{"compound": "zinc-blende Si0.5Ge0.5", "space_group": "F-43m, cubic", "method": "optB88-vdW", "cell volume per atom [Å3/atom]": 22.1}
{"compound": "ZnCoO2", "space_group": "R-3m, rhombohedral", "system": "R-3m before relaxation", "method": "LDA", "remark": "doubtful: it includes the strain energy of another functional's geometry", "ΔEf [eV atom⁻¹]": -1.15}
{"compound": "ZrTa5C6", "space_group": "C2/m", "method": "PW91", "density of states within about 0.4 eV of the Fermi energy [states/eV per atom]": 0.308}
{"compound": "Al7Ni", "space_group": "C2/m, monoclinic", "system": "-2.25% (001) biaxial strain, out-of-plane dimension fixed", "method": "MACE-MPA-0 (machine-learned potential)", "energy relative to the unstrained structure [meV per atom]": 10.37, "mean biaxial stress (tension positive) [GPa]": -5.156}
{"compound": "Si3C", "space_group": "P-4m2", "method": "GFN1-xTB (tight binding)", "lowest optical phonon frequency at Γ (imaginary shown as negative) [cm^-1]": 181.6}
{"compound": "MoNb", "space_group": "Cmmm, orthorhombic", "method": "PET-OMat-S (machine-learned potential)", "ΔEf [eV atom⁻¹]": -0.06}
{"compound": "AlLiNa2H6", "space_group": "Fm-3m, cubic", "system": "uniaxial [110] strain of -1%", "method": "PBEsol", "lowest optical phonon frequency at Γ (imaginary shown as negative) [cm^-1]": -304.8, "direction-averaged optical dielectric constant": 3.771, "orientationally averaged refractive index in the long-wavelength limit": 1.942}
{"compound": "defect chalcopyrite In2CdTe4", "space_group": "I-4, tetragonal", "system": "+1.6% [001] uniaxial strain, lateral dimensions fixed", "method": "PBEsol", "reciprocal of the direction-averaged inverse hole effective mass [m_e]": 0.172, "energy relative to the unstrained structure [meV per atom]": 1.065, "applied uniaxial stress (σ > 0 for tension) [GPa]": 0.611}
{"compound": "NbHfPb2O6", "space_group": "P4/mmm, tetragonal", "system": "uniaxial [001] strain of -0.5%", "method": "PBEsol", "calculated Eg [eV]": 0.00}
{"compound": "HfTaC2", "space_group": "P2/m", "system": "on the lattice of TiTaC2", "method": "PBE+rVV10L", "density of states within about 0.4 eV of the Fermi energy [states/eV per atom]": 0.237}
{"compound": "ZrTa2Si3", "space_group": "P-3m1", "method": "PBEsol", "cell volume per atom [Å3/atom]": 17.4}
{"compound": "ordered Hf0.5Zr0.5", "space_group": "P-6m2, hexagonal", "method": "MACE-MPA-0 (machine-learned potential)", "cell volume per atom [Å3/atom]": 23.0}